DFT results

Formula; Space group; System; Theory; Remark; Result
Ba2Al7Sn; P-4m2, #115; at the lattice parameters of Ba2Al7Ge; r²SCAN+SOC; -; DOS near EF (about ±0.2 eV) 0.222 states/eV per atom
BaSrCo2Ga2Sn4; Amm2, #38; at the lattice parameters of BaSrPt2Ga2Sn4; rMS-RPBEl; -; DOS near EF (about ±0.2 eV) 0.680 states/eV per atom
Hf3AgGa2; P4/mmm, #123; -; rev-vdW-DF2; -; DOS near EF (about ±0.2 eV) 0.715 states/eV per atom
Ti4AlGeN2; P-6m2, #187; -; LDA; -; DOS near EF (about ±0.2 eV) 0.438 states/eV per atom
Cu2AuIn2; P3m1; on the lattice of Ni2AuIn2; WC; -; DOS near EF (about ±0.2 eV) 0.244 states/eV per atom
AuGePSe; R3m, #160; -; PBEsol; -; "DOS near EF (about ±0.2 eV) 0.229 states/eV per atom; Fermi-surface average of vF 4.560 10⁵ m/s"
LaAu2GeSi; I4mm, #107; -; HSE06; -; "DOS near EF (about ±0.2 eV) 0.231 states/eV per atom; G_Hill 52.92 GPa; VRH Young's modulus 136.4 GPa; c11 179.1 GPa; c12 49.18 GPa; c13 86.77 GPa"
ZrAu2Zn; Fm-3m; -; SOGGA; -; "DOS near EF (about ±0.2 eV) 0.394 states/eV per atom; Fermi-surface average of vF 6.849 10⁵ m/s; Drude plasma energy ħω_p averaged over directions 5.467 eV; ρ0λ averaged over transport directions 12.16 10⁻¹⁶ Ω m²"
ZrPdGa; P-6m2; on the lattice of NbPdGa; r2SCAN; doubtful; DOS near EF (about ±0.2 eV) 0.484 states/eV per atom
K2CdSnBi2; P3m1; on the lattice of K2PbSnBi2; r2SCAN; -; DOS near EF (about ±0.2 eV) 0.182 states/eV per atom
Al3Si; Pm-3m; -; r2SCAN; doubtful; "DOS near EF (about ±0.2 eV) 0.409 states/eV per atom; Fermi-surface average of vF 10.39 10⁵ m/s"
SrMnIrP2; I-4m2; -; r2SCAN; -; "DOS near EF (about ±0.2 eV) 0.510 states/eV per atom; G_Hill 52.12 GPa; VRH Young's modulus 132.4 GPa; c11 228.2 GPa; c12 78.37 GPa; c13 61.71 GPa"
InCrO2; R-3m, #166; (11-20) plane strained biaxially by +1.5%, remaining dimensions unchanged; PBEsol; -; "DOS near EF (about ±0.2 eV) 0.388 states/eV per atom; Fermi-surface average of vF 2.614 10⁵ m/s; largest atomic spin magnetic moment 2.460 μB; total energy per atom referenced to zero strain 5.527 meV per atom; mean in-plane stress σ∥ (positive = tensile) 4.361 GPa"
SrRhGe3; I4mm, #107; at 7.5 GPa; vdW-DF2; -; DOS near EF (about ±0.2 eV) 0.377 states/eV per atom
W3MoAl2C2; P3m1, #156; at the lattice parameters of Nb3MoAl2C2; HSE06; -; DOS near EF (about ±0.2 eV) 0.480 states/eV per atom
MgTiNi2; Fm-3m; on the lattice of MgZrNi2; r²SCAN-L; -; "DOS near EF (about ±0.2 eV) 0.907 states/eV per atom; Fermi-surface average of vF 3.633 10⁵ m/s; largest atomic spin magnetic moment 0.005 μB"
Y2PdSi; Amm2, #38; -; rev-vdW-DF2; -; "DOS near EF (about ±0.2 eV) 0.543 states/eV per atom; Fermi-surface average of vF 3.147 10⁵ m/s"
MgBeSbH; P3m1, #156; -; PBEsol; -; "DOS near EF (about ±0.2 eV) 0.131 states/eV per atom; G_Hill 26.97 GPa; VRH Young's modulus 70.26 GPa; c11 104.4 GPa; c12 59.62 GPa; c13 28.90 GPa"
LaNi3Rh2; Cmmm; -; HSE06; -; DOS near EF (about ±0.2 eV) 0.625 states/eV per atom
In2Al3As3Bi2; R3m, #160; at the lattice parameters of In2Al3As3Sb2; LDA; -; DOS near EF (about ±0.2 eV) 0.141 states/eV per atom
Hf3TaN4; P4/mmm; -; PBEsol; -; DOS near EF (about ±0.2 eV) 0.305 states/eV per atom
TiTaMnNi; F-43m, #216; (001) in-plane biaxial strain of +0.5%; HSE06; -; "DOS near EF (about ±0.2 eV) 0.847 states/eV per atom; Fermi-surface average of vF 3.406 10⁵ m/s; total energy per atom referenced to zero strain 0.333 meV per atom; mean in-plane stress σ∥ (positive = tensile) 0.986 GPa"
AlB2-type TiB2; P6/mmm, #191; uniaxial [11-20] strain of -0.75%; WC; -; DOS near EF (about ±0.2 eV) 0.136 states/eV per atom
InGa4As2Sb3; R3m, #160; uniaxial [0001] strain of +0.75%; r2SCAN; -; "DOS near EF (about ±0.2 eV) 0.024 states/eV per atom; total energy per atom referenced to zero strain 0.513 meV per atom; σ_uniaxial (tensile > 0) 0.797 GPa"
RbLiO6; C2/m, #12; -; HSE06; -; DOS near EF (about ±0.2 eV) 0.692 states/eV per atom
RuCuAl6; Cmmm, #65; -; TASK; -; DOS near EF (about ±0.2 eV) 0.325 states/eV per atom
PdSe; P4_2/mmc, #131; at 1.5 GPa; vdW-DF2; -; "DOS near EF (about ±0.2 eV) 0.555 states/eV per atom; Fermi-surface average of vF 2.212 10⁵ m/s"
YTaB4; P6/mmm, #191; -; optB88-vdW; -; DOS near EF (about ±0.2 eV) 0.150 states/eV per atom
BaPdPbSi2; I4mm; -; rSCAN; -; DOS near EF (about ±0.2 eV) 0.369 states/eV per atom
YPd2Ge2; I4/mmm, #139; -; TPSS; -; DOS near EF (about ±0.2 eV) 0.512 states/eV per atom
Cu2In3; P-3m1, #164; at the lattice parameters of Pd2In3; r²SCAN+SOC; -; DOS near EF (about ±0.2 eV) 0.386 states/eV per atom
BaCrNiAs2; I-4m2, #119; at 12 GPa; optPBE-vdW; -; "DOS near EF (about ±0.2 eV) 0.487 states/eV per atom; spin polarisation in the vicinity of the Fermi level 36.22 %; largest atomic spin magnetic moment 2.039 μB"